Computed values

Q: What does RPBE give for CrB-type PrNi?
A: The formation energy is -0.3 eV per atom.
Measurements on it find a formation enthalpy of -56.2 kJ/mol (298 K, high temperature calorimetry).

Q: What does r2SCAN+D3 give for marcasite-type RuAs$_{2}$ in Pnnm?
A: The formation energy is -0.5 eV per atom.

Task: estimate the HSE06+D3 result for orthorhombic PdSe$_{2}$.
Answer: formation energy -0.4 eV per atom

Task: estimate the revPBE+D3 result for Li$_{2}$In$_{2}$SiSe$_{6}$ in Cc.
Answer: formation energy -0.7 eV per atom

Task: estimate the PBE result for Cs$_{4}$Ge(P$_{2}$Se$_{6}$)$_{2}$ in Pca2$_{1}$ (remark: it relaxed far from the starting structure).
Answer: formation energy -0.6 eV per atom

Q: What does r2SCAN give for SnF4 in I4/mmm?
A: The formation energy is -2.6 eV per atom.
Experimentally, SnF4 (I4/mmm) has a formation enthalpy of -1188 kJ/mol (298.15 K).

Q: What does PBEsol give for cubic double perovskite Sr$_{2}$AlNbO$_{6}$?
A: The formation energy is -3.1 eV per atom.

Q: What does MS2 give for tetragonal BiOBr in P4/nmm?
A: The formation energy is -1.1 eV per atom.
Experiment gives it a formation enthalpy of -297 kJ/mol.

Q: What does r2SCAN+D4 give for ceria (CeO$_{2}$) in Fm$\bar{3}$m?
A: The formation energy is -3.8 eV per atom.
Measurements on it find a formation enthalpy of -1088.7 kJ/mol (cerianite, 298.15 K).

Task: estimate the PBE0 result for molybdite (MoO$_{3}$) (remark: it relaxed far from the starting structure).
Answer: formation energy -1.9 eV per atom
In the lab, it shows a formation enthalpy of -180.3 kcal/mol (orthorhombic MoO3 type, 298 K).

Q: What does r2SCAN0 give for Ta4AlC3 in P63/mmc?
A: The formation energy is -0.7 eV per atom.

Q: What does vdW-DF3-opt2 give for cubic CsSnCl$_{3}$ in Pm$\bar{3}$m?
A: The formation energy is -1.6 eV per atom.

Task: estimate the rev-vdW-DF2 result for rock salt YbP.
Answer: formation energy -1.3 eV per atom

Task: estimate the rev-vdW-DF2 result for Cs2Ba3(P2O7)2 in P212121.
Answer: formation energy -2.7 eV per atom

Task: estimate the PBE result for rutile (TiO$_{2}$).
Answer: formation energy -3.0 eV per atom
When it is measured, the formation enthalpy is -944 kJ/mol (rutile, 298 K).

Q: What does HSE06 give for intermetallic CeCoIn$_{5}$ in P4/mmm?
A: The formation energy is -0.3 eV per atom.